C10H24Br2GeP2 (space group C2/c) / r2SCAN+rVV10 shifted to the HSE06 gap / direct optical absorption onset E_onset at 1 μm⁻¹ 4.61 eV / calculated absorption threshold measured from the band-gap energy 0.03 eV / direct optical absorption onset E_onset at 10 μm⁻¹ 4.65 eV / absorption coefficient at 589 nm from direct transitions 0.00 per μm / ideal solar cell efficiency for a 0.5 μm thick absorber with direct absorption only 0.0 %
C5H7CdCl2N3O3 (space group P-1) / r2SCAN+rVV10 shifted to the HSE06 gap / direct optical absorption onset E_onset at 1 μm⁻¹ 3.25 eV / calculated absorption threshold measured from the band-gap energy 0.02 eV / direct optical absorption onset E_onset at 10 μm⁻¹ 3.28 eV / absorption coefficient at 589 nm from direct transitions 0.00 per μm / ideal solar cell efficiency for a 0.5 μm thick absorber with direct absorption only 2.5 %
rhombohedral K6Be4O19C6 (space group R-3, no. 148) / r2SCAN shifted to the HSE06 gap / direct optical absorption onset E_onset at 1 μm⁻¹ 7.57 eV / calculated absorption threshold measured from the band-gap energy 0.90 eV / direct optical absorption onset E_onset at 10 μm⁻¹ 8.19 eV / absorption coefficient at 589 nm from direct transitions 0.00 per μm / ideal solar cell efficiency for a 0.5 μm thick absorber with direct absorption only 0.0 %
triclinic C21H16N2 (space group P-1, no. 2) / r2SCAN+rVV10 shifted to the HSE06 gap / direct optical absorption onset E_onset at 1 μm⁻¹ 4.32 eV / calculated absorption threshold measured from the band-gap energy 0.17 eV / direct optical absorption onset E_onset at 10 μm⁻¹ 4.61 eV / absorption coefficient at 589 nm from direct transitions 0.00 per μm / ideal solar cell efficiency for a 0.5 μm thick absorber with direct absorption only 0.0 %
tetragonal AlLiBr4 (space group I-4, no. 82) / r2SCAN+rVV10 shifted to the HSE06 gap / direct optical absorption onset E_onset at 1 μm⁻¹ 5.89 eV / calculated absorption threshold measured from the band-gap energy 0.17 eV / direct optical absorption onset E_onset at 10 μm⁻¹ 6.46 eV / absorption coefficient at 589 nm from direct transitions 0.00 per μm / ideal solar cell efficiency for a 0.5 μm thick absorber with direct absorption only 0.0 %
monoclinic C5H7Cl3N2O (space group P2_1/c, no. 14) / r2SCAN+rVV10 shifted to the HSE06 gap / direct optical absorption onset E_onset at 1 μm⁻¹ 3.70 eV / calculated absorption threshold measured from the band-gap energy 0.28 eV / direct optical absorption onset E_onset at 10 μm⁻¹ 3.75 eV / absorption coefficient at 589 nm from direct transitions 0.00 per μm / ideal solar cell efficiency for a 0.5 μm thick absorber with direct absorption only 0.7 %
triclinic C10H18Cl3N2O5Tb (space group P-1, no. 2) / r2SCAN+rVV10 shifted to the HSE06 gap (remark: 4f levels left out) / direct optical absorption onset E_onset at 1 μm⁻¹ 3.92 eV / calculated absorption threshold measured from the band-gap energy 0.02 eV / direct optical absorption onset E_onset at 10 μm⁻¹ 4.00 eV / absorption coefficient at 589 nm from direct transitions 0.00 per μm / ideal solar cell efficiency for a 0.5 μm thick absorber with direct absorption only 0.1 %
orthorhombic TaNa5S4Cl2 (space group Amm2, no. 38) / r2SCAN+rVV10 shifted to the HSE06 gap / direct optical absorption onset E_onset at 1 μm⁻¹ 3.67 eV / calculated absorption threshold measured from the band-gap energy 0.03 eV / direct optical absorption onset E_onset at 10 μm⁻¹ 4.07 eV / absorption coefficient at 589 nm from direct transitions 0.00 per μm / ideal solar cell efficiency for a 0.5 μm thick absorber with direct absorption only 0.6 %